{"compound": "Ta2W2S3Se5", "space_group": "P3m1", "system": "neutral V_W center (site 2 of 2), simulation box of 48 atoms", "method": "rVV10", "electronic DOS in a window of about ±0.4 eV centered on the Fermi energy [states/eV per atom]": 0.528}
{"compound": "Eu-Ga-Al compound EuGa2Al2", "space_group": "I4/mmm", "system": "neutral V_Al center, simulation box of 25 atoms", "method": "DFT-HSE06", "electronic DOS in a window of about ±0.4 eV centered on the Fermi energy [states/eV per atom]": 0.233, "spin polarization near E_F [%]": 6.68, "net spin magnetisation per cell [μB]": 35.1, "maximum site-projected spin moment [μB]": 6.964}
{"compound": "Sc4SiAsS2", "space_group": "P2/m", "system": "Zn_Si center, 1 out of 4", "method": "DFT-HSE06", "electronic DOS in a window of about ±0.4 eV centered on the Fermi energy [states/eV per atom]": 0.269}
{"compound": "Mg3Y3Hg3TlIn2", "space_group": "Imm2", "method": "DFT-PBEsol", "electronic DOS in a window of about ±0.4 eV centered on the Fermi energy [states/eV per atom]": 0.327, "formation energy referenced to the F-43m phases of MgYHgTl and MgYHgIn [meV atom⁻¹]": -0.199}
{"compound": "W-Al compound WAl3", "space_group": "Pmm2", "system": "neutral V_Al center (site 3 of 3), simulation box of 32 atoms", "method": "optB86b-vdW", "electronic DOS in a window of about ±0.4 eV centered on the Fermi energy [states/eV per atom]": 0.368}
{"compound": "indium ruthenium cobalt carbide (InRuCo2C)", "space_group": "Cmmm", "method": "DFT-HSE06", "electronic DOS in a window of about ±0.4 eV centered on the Fermi energy [states/eV per atom]": 0.263, "spin polarization near E_F [%]": 7.05, "maximum site-projected spin moment [μB]": 1.596}
{"compound": "hafnium titanium telluride (Hf2TiTe6)", "system": "2D sheet", "method": "BLYP", "remark": "doubtful", "electronic DOS in a window of about ±0.4 eV centered on the Fermi energy [states/eV per atom]": 0.348}
{"compound": "V4CrFe3", "space_group": "P4/mmm", "system": "neutral Cr-on-V antisite (8-fold site), 32-atom cell", "method": "r²SCAN+rVV10", "remark": "doubtful", "electronic DOS in a window of about ±0.4 eV centered on the Fermi energy [states/eV per atom]": 0.618, "spin polarization near E_F [%]": 9.51, "net spin magnetisation per cell [μB]": 12.99, "maximum site-projected spin moment [μB]": 2.521}